First-principles data

Compound  Symmetry  Method  B0 [GPa]
BaSrC2O6  P21/m  MACE-MPA-0+D3(BJ) (machine-learned potential)  55
rhombohedral HgMgO2  No. 166  HSE06  103
Br4ICl3  Imm2  PET-OMAD-S+D3(BJ) (machine-learned potential)  13
monoclinic RhCo2Y2Si  No. 12  PET-OMat-S (machine-learned potential)  131
rhombohedral ZnHg4Se2Te3  No. 160  Stillinger-Weber (force field)  48
In2GaAl2Sb5  Imm2  PET-OMat-S (machine-learned potential)  42
HgAg2SiTe4  I-42m  PBEsol  48
tetragonal Pd2La2PAsO2  No. 99  PBEsol  97
orthorhombic PtPdK4H4  No. 65  PET-MAD-S 1.6 (machine-learned potential)  22
tetragonal Y2SbO2  No. 139  r²SCAN  80
hexagonal BiSrLi  No. 194  PBEsol  32
trigonal Zn2CdSe2Te  No. 156  PBEsol  53